compound; space group; case; theory; result; experiment
Pt4ScLa2Si3; P-4m2, No. 115; -; r2SCAN; "real part of the dielectric function at 633 nm 2.0; imaginary part of the dielectric function at 633 nm 11"; -
V3Na5F14; Cccm, No. 66; -; r2SCAN+U; "highest spin moment in any atom-centred sphere 1.52 μ_B; mean spin-splitting energy over the uppermost 1 eV of the occupied bands 0.020 eV; mean spin-splitting energy over the first 1 eV of the unoccupied bands 0.008 eV; total energy of the lowest non-AM ordering minus that of the lowest AM ordering 0.0 meV per magnetic atom"; -
Ir6VTi; P4/mmm, No. 123; -; r2SCAN; "V quadrupolar coupling magnitude 0.387 MHz; highest nuclear quadrupole resonance frequency of vanadium 0.083 MHz"; -
CuPtBaSb2; P4/nmm, No. 129; Sb-121 Mossbauer data; r2SCAN; site-averaged isomer shift δIS (rel. to InSb) 0.36 mm/s; -
ZnCu2Mg8; Immm, No. 71; -; r2SCAN; (ρλ)_max (worst transport axis) 18.0 ×10⁻¹⁶ Ω m²; -
AlNbTa2B8; P6/mmm, No. 191; -; r2SCAN; "elastic constant C11 595 GPa; elastic constant C12 59.1 GPa; elastic constant C13 169 GPa; elastic constant C33 382 GPa; elastic constant C44 118 GPa"; -
In2Au4CaBa; R-3m, No. 166; -; r2SCAN; "unscreened Drude plasma energy 5.51 eV; smallest eigenvalue of the unscreened plasma frequency tensor 2.98 eV; lowest plasmon frequency 8.39 eV; −Re(ε)/Im(ε) at a wavelength of 633 nm 1.2; αs (opaque sample) 32 %; visible transmittance T_vis at a film thickness of 10 nm 47 %"; -
gallium fluoride; Pnma, No. 62; -; HSE06; computed E_gap 7.71 eV; GaF3 (R-3c): band gap = 9.8 eV